Simulation summary

| formula | functional | remark | relative electronic energy ΔE of the singlet TS (separated reactants as zero) [kJ/mol] |
|---|---|---|---|
| gas-phase protolysis MoHCp(CO)3 + HI → MoCpI(CO)3 + H2 | ωB97M-V on a saddle from the learned potential OrbMol-v2 | not checked against measurements; DFT didn't confirm this saddle | 106.5 |